Li<sub>2</sub>AlGaSe<sub>4</sub> (No. 82) was studied in DFT (PBEsol), where its bulk modulus equals 39 GPa.
Within PET-MAD-S 1.6 (machine-learned potential), Sr<sub>4</sub>Au<sub>3</sub>Sb (No. 139) is found to have a bulk modulus of 40 GPa.
C24H20ClNO2Te2 (P-1) was studied in r²SCAN+D3(BJ), where its bulk modulus equals 8 GPa.
HfMnIrRh (No. 216) was studied in SOGGA11, where its bulk modulus equals 181 GPa.
Within r2SCAN meta-GGA, Ag<sub>9</sub>Li (No. 47) is found to have a bulk modulus of 89 GPa.
Within DFT (PBEsol), NaNbS2 (P-6m2) is found to have a bulk modulus of 82 GPa.
Within DFT (PBEsol), BaVO3 (Cmmm) is found to have a bulk modulus of 193 GPa.
Within DFT (PBEsol), Sb<sub>4</sub>N<sub>6</sub>O (No. 58) is found to have a bulk modulus of 57 GPa.